Simulation summary

At the r2SCAN meta-GGA level, S_O-Hf_Si in quartz (SiO2) (P3_221, #154) (lowest-energy structure taken separately for each charge) (remark: not checked against measurements) shows a relaxation volume (charge 0) of 40.6 Å³, a slope of the formation energy with tensile biaxial strain in the (001) plane (charge 0) of -176 meV/%, a slope of the formation energy with tensile strain under uniaxial stress along [100] (charge 0, minimum over orientations) of -119 meV/% and a slope of the formation energy with tensile strain under uniaxial stress along [100] (charge 0, maximum over orientations) of 9 meV/%.
According to HSE06 on r²SCAN geometries, an In atom (bonded to 5 O; 2.42 Å from the defect) at an O vacancy with one H 3.9 Å away (charge -1; as H on metal; the missing O was bonded to 1 In and 3 Zn; the metals nearest to the vacant site are In at 1.7 Å, Zn at 1.8 Å, In at 2.4 Å, In at 2.5 Å and Zn at 3.2 Å) in amorphous In-Zn oxide (In:Zn = 1:2) (remark: such values missed their lab check, which had only other elements; a learned potential made the glass; it may ionize in a larger cell; metals trap two of the electrons, and in HSE06 such forms are almost never as stable as charge +1; includes a lasting rearrangement of the glass; the sign means little, as η is near 1) has a quadrupole coupling C_Q of ¹¹⁵In of -143 MHz.
According to PBEsol on HSE06 geometries, the Cr_Ti defect in tetragonal TiSrO3 (charge 0, spin 1, about C1 symmetry, nucleus: Ti with 6 O at 1.87 to 2.06 Å, 3.86 Å from the atom with the most spin, mean of 2 alike) (remark: not checked against measurements; some of the distortion may be the host's own) has a quadrupole coupling eQVzz/h of ⁴⁷Ti of 3.84 MHz.
At the ωB97M(2) with measured sublimation enthalpies level, the reaction Cu(hfac)2(g) + 4 H2O(g) → Cu(s) + Hhfac(g) + 3 CO2(g) + C2H2(g) + 6 HF(g) (Hhfac: hexafluoroacetylacetone (enol), hfac: hexafluoroacetylacetonate) (remark: the same calculation in ωB97M-V missed its lab check) shows a reaction enthalpy at 298 K of -0.86 eV.